Relaxed structures from a DFT study of B on Ga's site at the As core of the 90° Shockley partial in GaAs (F-43m)

They can include metastable forms and reference structures, such as a clean host or a free molecule. Learned potentials proposed many of the starting structures, and made any amorphous part.

The defect in the dipole's cell (As288BGa287), relaxed in r2SCAN:
576
Lattice="19.6274 -19.6999 0.0151 21.968 19.6999 -0.0305 0 0 16.0337" pbc="T T T"
Ga 22.725 -15.998 0.009
As 15.685 -13.523 0.009
As 22.624 -13.54 0.007
Ga 18.007 -12.704 0.009
As 10.981 -10.266 0.017
As 17.972 -10.246 0.007
Ga 20.292 -9.431 0.005
As 20.326 -6.973 0.006
As 27.196 -6.994 0.001
Ga 22.643 -6.151 0.003
Ga 29.498 -6.21 0.019
Ga 8.595 -6.12 0.016
Ga 15.703 -6.141 0
As 29.546 -3.756 0.012
As 8.501 -3.663 0.016
As 22.764 -3.691 0.003
Ga 3.804 -2.869 0.012
Ga 18.193 -2.867 0.002
Ga 25.083 -2.864 -0.003
As 18.539 -0.422 0.003
Ga 1.093 0.415 0.016
As 21.147 2.874 -0.002
As 35.472 2.85 0.006
As 14.362 3 -0.009
Ga 30.64 3.512 0.046
Ga 23.478 3.708 -0.003
Ga 37.776 3.724 -0.014
Ga 16.644 3.752 0.001
As 30.625 6.029 0.007
As 16.711 6.188 0.006
As 23.585 6.163 -0.001
Ga 32.939 6.941 -0.009
Ga 19.003 6.996 -0.001
Ga 25.916 6.972 0.002
As 12.132 9.41 -0.013
As 19.019 9.445 0.001
As 25.949 9.433 -0.002
Ga 14.427 10.204 0.029
Ga 28.278 10.247 0.008
Ga 21.317 10.268 -0.007
As 21.274 12.723 -0.013
As 28.248 12.715 -0.008
Ga 16.669 13.495 -0.021
Ga 23.578 13.543 -0.015
As 23.465 15.999 -0.026
As 3.437 -0.418 0.075
Ga 7.905 0.395 0.058
As 14.398 12.644 0.072
Ga 31.841 -2.992 0.156
Ga 13.892 0.617 0.27
As 32.354 -0.556 0.404
Ga 11.646 0.606 1.303
As 34.609 -0.568 1.672
Ga 12.178 -6.053 1.942
As 12.241 -3.57 1.851
Ga 24.329 0.429 1.946
Ga 39.235 0.433 1.944
As 10.973 2.929 1.895
Ga 8.705 7.009 1.945
As 16.987 -16.811 2.008
Ga 19.292 -15.984 2.014
As 19.172 -13.532 2.01
As 26.047 -13.508 1.988
Ga 14.477 -12.739 2.015
Ga 21.478 -12.715 2.009
As 14.469 -10.258 2.008
As 21.44 -10.26 2.007
As 28.306 -10.258 1.989
Ga 30.615 -9.508 2.001
Ga 9.819 -9.398 2.025
Ga 16.804 -9.43 2.014
Ga 23.742 -9.434 2.008
As 30.6 -7.079 2.008
As 16.842 -6.962 2.019
As 23.768 -6.982 2.007
As 9.829 -6.904 2.014
Ga 19.18 -6.15 2.013
Ga 26.072 -6.177 2.003
As 5.02 -3.675 2.024
As 19.309 -3.69 2.019
As 26.163 -3.72 2.002
Ga 35.067 -2.975 1.973
Ga 21.646 -2.856 2.006
Ga 28.467 -2.94 2.016
Ga 14.687 -2.809 1.98
As 28.781 -0.483 1.955
As 21.976 -0.407 1.991
Ga 17.507 0.412 2.035
As 4.239 2.87 1.998
As 17.721 2.871 2.006
As 24.646 2.874 1.991
Ga 34.173 3.587 2.003
Ga 20.023 3.701 2.007
Ga 27.021 3.668 2
Ga 6.493 3.751 1.96
Ga 13.214 3.819 1.97
As 27.095 6.134 2
As 34.106 6.082 1.994
As 13.271 6.238 2.002
As 20.129 6.158 2.004
Ga 29.455 6.902 2.021
Ga 15.575 6.985 2.012
Ga 22.438 6.988 2.004
As 15.579 9.422 2.027
As 22.47 9.447 2
As 29.472 9.401 2.004
Ga 17.864 10.255 2.003
Ga 24.787 10.269 2
As 17.817 12.707 1.995
As 24.758 12.73 1.993
Ga 20.106 13.532 1.989
Ga 27.079 13.562 1.999
As 19.987 15.986 1.971
Ga 22.27 16.819 1.972
As 21.929 19.274 1.972
Ga 32.872 -6.263 2.098
Ga 7.342 -2.795 2.062
As 15.215 -0.398 2.062
Ga 4.641 0.42 2.063
As 31.735 2.764 2.143
As 32.821 -3.819 2.202
As 7.025 -0.342 2.202
Ga 31.047 0.394 2.321
As 11.757 -0.362 3.634
Ga 35.659 0.427 3.846
Ga 11.192 -2.752 3.913
As 38.048 -0.422 3.895
Ga 27.66 0.403 3.92
Ga 9.86 3.799 3.923
As 9.847 6.231 3.942
As 20.441 -16.824 4.015
Ga 22.734 -15.997 4.02
As 15.68 -13.539 4.013
As 22.62 -13.546 4.014
Ga 18.004 -12.716 4.013
Ga 24.911 -12.724 4.007
As 10.984 -10.262 4.025
As 17.974 -10.257 4.013
As 24.865 -10.277 4.008
Ga 27.16 -9.48 3.999
Ga 13.307 -9.385 4.005
Ga 20.293 -9.439 4.012
As 20.329 -6.982 4.012
As 27.156 -7.046 4.007
As 13.325 -6.897 3.983
Ga 29.464 -6.334 4.013
Ga 22.642 -6.152 4.009
Ga 15.683 -6.107 4.021
Ga 8.673 -6.006 4.025
As 29.461 -3.919 4.004
As 22.763 -3.696 4.007
As 36.206 -3.738 4
As 15.782 -3.641 4.031
As 8.697 -3.497 4.03
Ga 3.777 -2.882 4.015
Ga 25.077 -2.874 4.004
Ga 18.166 -2.846 4.021
As 3.43 -0.426 4.012
As 25.36 -0.422 3.982
Ga 1.109 0.419 3.983
Ga 14.057 0.396 4.049
Ga 20.883 0.424 4.032
As 28.158 2.826 4.029
As 14.288 2.87 3.958
As 21.162 2.876 4.007
As 35.418 2.868 3.993
As 7.575 2.996 3.989
Ga 16.584 3.685 4.004
Ga 23.495 3.704 4.001
Ga 37.758 3.703 3.974
As 16.682 6.141 4.014
As 23.601 6.165 4.003
Ga 32.945 6.946 4.007
Ga 12.137 7.018 4.003
Ga 18.98 6.968 4.006
Ga 25.933 6.984 4.004
As 12.127 9.446 4.01
As 19.006 9.423 4.003
As 25.972 9.454 4.001
Ga 14.43 10.212 4.03
Ga 21.305 10.254 4.003
Ga 28.308 10.283 4.003
As 21.263 12.711 3.994
As 28.308 12.772 3.995
Ga 16.671 13.507 4.003
Ga 23.567 13.532 3.993
As 23.445 15.987 3.98
Ga 18.83 16.827 3.966
As 18.533 -0.404 4.08
Ga 30.578 3.597 4.135
As 30.606 6.084 4.071
As 14.406 12.647 4.062
Ga 31.666 -3.03 4.234
Ga 8.065 0.604 4.289
As 31.179 -0.626 4.707
Ga 10.306 0.595 5.327
As 28.891 -0.617 5.764
As 34.774 -0.472 5.912
Ga 39.235 0.424 5.917
As 10.942 2.92 5.905
As 16.961 -16.82 6.012
Ga 19.275 -15.996 6.017
As 19.164 -13.54 6.021
As 26.044 -13.507 6.025
Ga 14.513 -12.698 6.018
Ga 21.472 -12.723 6.02
As 21.434 -10.266 6.019
As 28.308 -10.261 6.003
As 14.488 -10.232 6.005
Ga 30.608 -9.482 6.031
Ga 9.82 -9.393 6.029
Ga 16.82 -9.421 6.015
Ga 23.735 -9.443 6.011
As 30.601 -7.052 6.04
As 16.858 -6.961 6.011
As 23.758 -6.992 6.015
As 9.828 -6.903 6.028
Ga 26.062 -6.2 6.013
Ga 12.176 -6.051 6.008
Ga 19.192 -6.149 6.015
As 26.135 -3.752 6.014
As 4.993 -3.707 6.013
As 19.323 -3.694 6.012
As 12.229 -3.564 6.006
Ga 28.435 -3.018 5.987
Ga 21.66 -2.86 6.015
Ga 35.071 -2.935 6.007
Ga 7.3 -2.815 6.013
As 22.006 -0.414 6.027
Ga 24.331 0.437 6.013
As 4.234 2.874 6.012
As 17.702 2.867 6.014
As 24.632 2.883 6.016
Ga 13.232 3.713 5.971
Ga 20.019 3.692 6.008
Ga 26.989 3.694 6.009
Ga 34.235 3.695 6.036
Ga 6.499 3.752 6.018
As 13.256 6.164 5.991
As 20.124 6.154 6.01
As 27.085 6.155 6.018
As 34.158 6.156 6.01
Ga 8.709 6.999 5.963
Ga 15.551 6.968 6.015
Ga 22.438 6.978 6.007
Ga 29.429 6.963 6.049
As 15.567 9.414 6.032
As 22.467 9.437 6.006
As 29.462 9.441 6.022
Ga 17.861 10.233 6.006
Ga 24.785 10.255 6.005
As 17.825 12.682 5.997
As 24.746 12.715 5.998
Ga 20.106 13.535 5.995
Ga 27.066 13.536 5.995
As 19.989 15.993 5.977
Ga 22.275 16.826 5.982
As 21.96 19.286 5.956
Ga 32.893 -6.282 6.088
Ga 14.643 -2.779 6.058
As 6.74 -0.405 6.094
Ga 4.457 0.409 6.053
Ga 17.333 0.421 6.076
As 32.86 -3.849 6.166
As 14.938 -0.33 6.199
As 31.912 2.819 6.155
Ga 32.546 0.436 6.439
As 10.195 -0.39 7.638
Ga 10.812 -2.777 7.913
Ga 27.954 0.413 7.929
Ga 35.93 0.403 7.865
Ga 9.874 3.768 7.925
As 20.43 -16.826 8.025
Ga 22.723 -15.999 8.025
As 15.684 -13.526 8.026
As 22.624 -13.541 8.024
Ga 18.007 -12.706 8.027
Ga 24.907 -12.681 8.017
As 10.983 -10.25 8.038
As 17.973 -10.246 8.025
As 24.879 -10.236 8.017
Ga 13.317 -9.413 8.014
Ga 20.294 -9.431 8.023
Ga 27.183 -9.438 8.006
As 20.329 -6.972 8.025
As 27.201 -6.989 8.018
As 13.357 -6.941 7.99
Ga 29.503 -6.198 8.037
Ga 8.595 -6.12 8.034
Ga 15.706 -6.137 8.018
Ga 22.647 -6.149 8.022
As 36.22 -3.788 7.994
As 8.5 -3.663 8.033
As 15.835 -3.681 8.013
As 22.775 -3.688 8.022
As 29.562 -3.74 8.033
Ga 3.8 -2.87 8.029
Ga 18.196 -2.864 8.02
Ga 25.097 -2.86 8.017
As 18.546 -0.42 8.022
As 25.547 -0.421 7.955
As 38.219 -0.432 7.959
Ga 1.083 0.413 8.04
Ga 20.87 0.425 8.009
As 35.45 2.835 8.015
As 7.63 2.877 7.999
As 21.151 2.875 8.018
As 28.202 2.854 7.994
As 14.362 3 8.007
Ga 23.484 3.708 8.018
Ga 37.761 3.717 8
Ga 16.644 3.754 8.016
As 9.841 6.204 7.962
As 16.711 6.191 8.018
As 23.587 6.163 8.018
Ga 12.138 6.981 7.994
Ga 19.002 7.001 8.015
Ga 25.919 6.971 8.025
Ga 32.945 6.962 8.017
As 12.131 9.413 8.006
As 25.949 9.432 8.018
As 19.016 9.45 8.017
Ga 14.425 10.212 8.041
Ga 28.279 10.245 8.033
Ga 21.315 10.27 8.009
As 21.27 12.726 8.004
As 28.247 12.713 8.012
Ga 16.681 13.471 8.002
Ga 23.575 13.544 8.003
As 23.458 16 7.992
Ga 18.84 16.803 7.99
As 3.43 -0.419 8.094
Ga 7.903 0.394 8.074
Ga 30.599 3.613 8.112
As 30.612 6.097 8.052
As 14.397 12.653 8.083
Ga 31.87 -3.01 8.233
Ga 13.89 0.617 8.286
As 32.426 -0.622 8.739
Ga 11.644 0.606 9.319
As 34.717 -0.613 9.733
As 12.241 -3.57 9.868
As 10.972 2.929 9.911
As 16.983 -16.813 10.025
Ga 19.289 -15.985 10.03
As 19.172 -13.532 10.029
As 26.047 -13.507 10.005
Ga 14.477 -12.739 10.031
Ga 21.478 -12.714 10.026
As 14.47 -10.258 10.025
As 21.442 -10.259 10.025
As 28.307 -10.256 10.007
Ga 30.614 -9.504 10.021
Ga 16.805 -9.429 10.031
Ga 23.744 -9.431 10.025
As 30.603 -7.073 10.028
As 16.844 -6.962 10.036
As 23.774 -6.978 10.025
As 9.828 -6.903 10.034
Ga 26.079 -6.171 10.021
Ga 12.178 -6.052 9.961
Ga 19.181 -6.149 10.03
As 5.019 -3.675 10.041
As 19.313 -3.688 10.035
As 26.178 -3.713 10.023
Ga 35.101 -3.03 10.014
Ga 21.651 -2.853 10.022
Ga 28.483 -2.926 10.039
Ga 14.686 -2.808 9.996
As 28.85 -0.476 10.018
As 21.995 -0.406 10.009
Ga 17.505 0.414 10.049
Ga 24.36 0.425 9.966
Ga 39.232 0.431 10.003
As 4.239 2.87 10.014
As 17.72 2.873 10.021
As 24.653 2.873 10.014
Ga 34.17 3.586 10.024
Ga 20.023 3.704 10.022
Ga 27.029 3.662 10.03
Ga 6.493 3.751 9.976
Ga 13.214 3.819 9.985
As 27.097 6.13 10.025
As 34.108 6.082 10.011
As 13.271 6.238 10.018
As 20.128 6.16 10.02
Ga 8.705 7.01 9.963
Ga 15.575 6.984 10.024
Ga 22.437 6.99 10.021
As 15.58 9.42 10.037
As 22.469 9.448 10.017
As 29.471 9.406 10.04
Ga 17.864 10.254 10.026
Ga 24.786 10.27 10.019
As 17.818 12.705 10.028
As 24.756 12.731 10.01
Ga 20.106 13.531 10.012
Ga 27.077 13.563 10.017
As 19.986 15.985 10.002
Ga 22.269 16.819 9.998
As 21.928 19.274 10.009
Ga 9.819 -9.397 10.05
Ga 32.885 -6.289 10.132
Ga 7.34 -2.795 10.079
As 15.214 -0.398 10.077
Ga 4.638 0.419 10.08
Ga 29.453 6.909 10.077
As 7.023 -0.342 10.219
As 31.74 2.768 10.163
As 32.849 -3.854 10.265
Ga 31.104 0.396 10.543
As 11.757 -0.362 11.65
Ga 11.192 -2.752 11.929
As 38.007 -0.422 11.95
Ga 35.596 0.422 11.896
Ga 9.859 3.798 11.94
As 20.442 -16.822 12.032
Ga 22.735 -15.994 12.036
As 15.678 -13.541 12.03
As 22.622 -13.542 12.03
Ga 18.002 -12.716 12.031
Ga 24.914 -12.719 12.024
As 10.983 -10.275 12.046
As 17.973 -10.258 12.03
As 24.871 -10.27 12.025
Ga 27.167 -9.469 12.016
Ga 13.304 -9.393 12.023
Ga 20.293 -9.439 12.029
As 20.33 -6.981 12.028
As 27.17 -7.031 12.025
As 13.324 -6.902 12
Ga 29.479 -6.307 12.033
Ga 22.643 -6.152 12.026
Ga 15.681 -6.11 12.038
Ga 8.672 -6.005 12.044
As 29.483 -3.882 12.031
As 22.765 -3.696 12.023
As 15.78 -3.643 12.047
As 8.697 -3.497 12.046
Ga 3.778 -2.881 12.034
Ga 25.08 -2.874 12.021
Ga 18.164 -2.847 12.035
As 3.433 -0.425 12.033
As 25.382 -0.425 12.01
Ga 1.115 0.421 12.01
Ga 20.88 0.424 12.041
Ga 27.692 0.398 11.967
As 14.288 2.87 11.974
As 21.16 2.876 12.022
As 35.427 2.868 12.005
As 7.575 2.995 12.005
Ga 16.582 3.685 12.019
Ga 23.494 3.704 12.018
Ga 37.763 3.705 11.99
As 16.681 6.141 12.029
As 9.847 6.23 11.958
As 23.599 6.166 12.019
Ga 32.942 6.928 12.032
Ga 12.136 7.015 12.019
Ga 18.979 6.967 12.023
Ga 25.931 6.983 12.024
As 12.128 9.442 12.026
As 19.006 9.421 12.024
As 25.971 9.453 12.018
Ga 14.438 10.189 12.049
Ga 21.304 10.254 12.021
Ga 28.305 10.288 12.029
As 21.264 12.71 12.015
As 28.307 12.776 12.016
Ga 16.672 13.509 12.042
Ga 23.567 13.532 12.012
As 23.447 15.986 12.001
Ga 18.827 16.832 12
As 36.203 -3.73 12.064
As 18.53 -0.403 12.092
Ga 14.056 0.396 12.064
As 28.178 2.817 12.06
As 30.619 6.031 12.114
As 14.42 12.616 12.085
Ga 30.631 3.514 12.213
Ga 31.696 -3.01 12.296
Ga 8.066 0.604 12.304
As 31.284 -0.576 12.964
Ga 10.307 0.595 13.343
As 28.915 -0.595 13.844
As 34.524 -0.37 13.948
Ga 39.228 0.426 13.938
As 10.941 2.92 13.922
As 16.966 -16.816 14.028
Ga 19.278 -15.993 14.034
As 19.165 -13.537 14.037
As 26.044 -13.507 14.042
Ga 14.495 -12.726 14.035
Ga 21.474 -12.721 14.036
As 14.478 -10.252 14.022
As 21.435 -10.264 14.035
As 28.306 -10.264 14.019
Ga 30.605 -9.49 14.046
Ga 9.819 -9.4 14.046
Ga 16.811 -9.431 14.031
Ga 23.737 -9.44 14.027
As 16.852 -6.969 14.027
As 23.761 -6.988 14.031
As 9.828 -6.907 14.044
Ga 19.186 -6.154 14.031
Ga 26.066 -6.194 14.029
Ga 12.175 -6.055 14.024
As 4.995 -3.705 14.03
As 19.318 -3.697 14.027
As 26.137 -3.745 14.032
As 12.229 -3.567 14.022
Ga 28.435 -3 14.013
Ga 21.654 -2.863 14.028
Ga 35.007 -2.867 14.032
Ga 7.303 -2.815 14.029
As 21.993 -0.415 14.037
Ga 24.311 0.439 14.018
As 4.234 2.874 14.029
As 17.699 2.867 14.029
As 24.63 2.883 14.03
Ga 13.232 3.711 13.987
Ga 20.016 3.69 14.023
Ga 26.99 3.691 14.027
Ga 6.499 3.752 14.035
As 34.139 6.101 14.027
As 13.257 6.162 14.008
As 20.123 6.151 14.027
As 27.085 6.152 14.034
Ga 8.708 6.997 13.979
Ga 15.554 6.96 14.035
Ga 22.435 6.977 14.023
As 22.467 9.436 14.023
As 29.463 9.428 14.039
Ga 17.862 10.231 14.028
Ga 24.783 10.255 14.022
As 17.828 12.681 14.025
As 24.748 12.714 14.014
Ga 20.108 13.536 14.016
Ga 27.066 13.54 14.013
As 19.992 15.994 14.001
Ga 22.276 16.828 14.003
As 21.955 19.287 13.978
As 30.597 -7.061 14.056
Ga 32.898 -6.329 14.104
Ga 14.642 -2.781 14.074
As 6.745 -0.404 14.111
Ga 4.464 0.41 14.07
Ga 17.33 0.421 14.09
Ga 34.23 3.625 14.058
Ga 29.437 6.945 14.067
As 15.571 9.403 14.055
As 32.86 -3.906 14.189
As 14.936 -0.331 14.214
As 32.013 2.5 14.206
B 32.54 0.342 14.411
As 10.197 -0.389 15.655
Ga 10.813 -2.777 15.929
Ga 27.878 0.416 15.936
Ga 35.856 0.416 15.864
Ga 9.874 3.768 15.942
As 20.432 -16.825 16.041
Ga 24.907 -12.682 16.034
As 24.877 -10.238 16.034
Ga 13.313 -9.422 16.029
Ga 27.181 -9.441 16.023
As 13.354 -6.947 16.006
As 36.194 -3.753 15.997
As 15.833 -3.684 16.029
As 25.496 -0.423 15.966
As 38.162 -0.427 15.952
Ga 20.86 0.424 16.021
As 28.201 2.844 16.006
As 7.631 2.876 16.015
As 9.841 6.203 15.979
Ga 12.139 6.978 16.01
Ga 18.825 16.812 16.001
